First-principles data

At the DFT (LDA) level, the polar Pca2₁ phase of ZrO<sub>2</sub> with 12.5 cat.% Sc and 12.5 cat.% Nb (σ = 0, single SQS configuration, Zr<sub>24</sub>Sc<sub>4</sub>Nb<sub>4</sub>O<sub>64</sub>) shows an orientationally averaged static dielectric constant, clamped cell of 25.9, an ε<sub>11</sub>^S (static, a = long axis) of 22.7, a static dielectric constant along b at fixed strain of 28.2 and a polar-axis (c) static dielectric constant, strain-clamped of 26.7.
According to ωB97X-D3(BJ), the reactant complex of the gas-phase reaction Ru(chd)(CO)2 + Si(OH)3(Si(OH)3) → Ru(Si(OH)3)2(chd)(CO)2 (singlet; second reactant: a molecular model of an oxygen vacancy, which is an Si-Si bond; surface modeled: silica; chd: 1,3-cyclohexadiene) has a scissile Si–Si bond distance of 2.32 Å, a Si–Si Mayer bond order (breaking bond) of 0.88, an internuclear distance R(Ru–Si) for the shorter bond formed on going from reactants to products of 3.37 Å, a Ru–Si bond order (Mayer) for the shorter of the bonds formed in the reaction of 0.02, a Ru-Si distance, longer of the reaction's new bonds of 4.12 Å and a ruthenium–silicon Mayer bond order for the longer bond formed during the reaction of 0.00.
According to DFT (r2SCAN), an O atom (bonded to 1 In, 1 Ga and 1 Zn; 3.45 Å from the defect) at an O vacancy (charge +2; the missing O was bonded to 1 Ga and 2 Zn; nearest metals Zn at 2.6 Å, Zn at 2.8 Å, Zn at 2.9 Å, Ga at 2.9 Å and Ga at 3.5 Å) in amorphous InGaZnO<sub>4</sub> (a-InGaZnO<sub>4</sub>) (remark: such values missed their lab check; a learned potential made the glass) has a NQCC C_Q for ¹⁷O of 4.48 MHz and a η<sub>Q</sub> of 0.40.
At the ωB97M-V//ωB97X-D3(BJ) level, the gas-phase dissociation AlMe2(nPr) → AlMe(nPr) + CH3 (remark: not checked against measurements) shows a ΔE<sub>diss</sub>(0 K) of 3.65 eV.